Q: What does PBEsol give for a (110) film of HfO2 (about 11 Å thick)?
A: The electron affinity is 1.81 eV.

Task: estimate the PBEsol result for Zr<sub>Hf</sub> (next to 6 S) in a sheet of Hf<sub>2</sub>SnS<sub>5</sub>Se (1-in-6 replacement).
Answer: electron affinity 5.50 eV

Task: estimate the HSE06 result for the (010) face of CdZnSeTe in Cc (12.9 Å thick film).
Answer: electron affinity 3.75 eV

Task: estimate the r2SCAN result for the (11-20) face of calcium nitride hydride (Ca<sub>2</sub>NH) in R-3m (10.6 Å thick film).
Answer: electron affinity 1.38 eV

Task: estimate the PBEsol result for the (10-11) face of Ba<sub>2</sub>SrSb<sub>2</sub> in P-3m1 (12.3 Å thick film).
Answer: electron affinity 1.93 eV

Task: estimate the HSE06 result for the (001) face of Ba<sub>3</sub>Si<sub>2</sub>As<sub>4</sub> in C2/c (6.5 Å thick film).
Answer: electron affinity 2.61 eV

Q: What does HSE06 give for the (110) face of Na<sub>2</sub>LiRhH<sub>6</sub> in Fm-3m (7.6 Å thick film)?
A: The electron affinity is 2.34 eV.

Task: estimate the AM05 result for the (100) face of AlTiTaO<sub>6</sub> in P4<sub>2</sub>nm (6.9 Å thick film).
Answer: electron affinity 5.17 eV

Q: What does r2SCAN give for a (100) surface slab of TaAsO<sub>5</sub> (film thickness ~10 Å, plane indexed on the ordered lattice, Se replacing the outermost O atoms)?
A: The electron affinity is 4.65 eV.

Task: estimate the HSE06 result for the (100) face of Cs<sub>2</sub>ZrCl<sub>4</sub>Br<sub>2</sub> in C2/m (12.8 Å thick film).
Answer: electron affinity 2.43 eV

Q: What does r2SCAN+rVV10 give for the (11-20) face of Cd<sub>2</sub>ZnSe<sub>3</sub> in P3m1 (10.5 Å thick film)?
A: The electron affinity is 4.16 eV.

Q: What does r2SCAN give for the (010) face of BeHgZnTe<sub>3</sub> in Imm2 (8.5 Å thick film)?
A: The electron affinity is 3.61 eV.

Task: estimate the r2SCAN result for the (100) face of Rb<sub>4</sub>IrO<sub>4</sub> in I4/m (16.3 Å thick film) (remark: not the ground state).
Answer: electron affinity 0.98 eV

Task: estimate the HSE06+D3(BJ) result for a 2D slab of InSnTe in R-3m (thickness 1 layer).
Answer: electron affinity 4.19 eV

Task: estimate the HSEsol result for the (11-20) face of MgHgZn<sub>2</sub>S<sub>4</sub> in R3m (7.8 Å thick film).
Answer: electron affinity 3.69 eV

Task: estimate the LDA result for the (11-20) face of LiTl<sub>2</sub>GaF<sub>6</sub> in P-3m1 (11.7 Å thick film).
Answer: electron affinity 2.82 eV

Task: estimate the PBE0@PBE result for a 2D slab of monoclinic gallium telluride (thickness 1 layer).
Answer: electron affinity 2.88 eV

Q: What does mTASK give for the (100) face of AcZnAsO in P4/nmm (4.1 Å thick film)?
A: The electron affinity is 1.81 eV.

Task: estimate the r2SCAN+D3(BJ) result for a 2D slab of Bi<sub>2</sub>Sb<sub>3</sub>GaTe<sub>9</sub> in Cm (thickness 1 layer) (remark: doubtful).
Answer: electron affinity 4.67 eV

Task: estimate the HSE06 result for the (001) face of YSeO<sub>3</sub>F in P2<sub>1</sub>/c (10.6 Å thick film).
Answer: electron affinity 2.78 eV

Q: What does HISS give for the (100) face of SrYSe<sub>2</sub>F in P4/nmm (4.1 Å thick film)?
A: The electron affinity is 3.25 eV.

Q: What does PBEsol give for the (100) surface of NaO in Immm (12.5 Å film)?
A: The electron affinity is 1.54 eV.

Q: What does HSE12s give for the (001) surface of Mg2BN2Br in C2/c (12.2 Å film)?
A: The electron affinity is 2.44 eV.

Task: estimate the HISS result for the (110) face of AcSCl in F-43m (22.1 Å thick film).
Answer: electron affinity 1.41 eV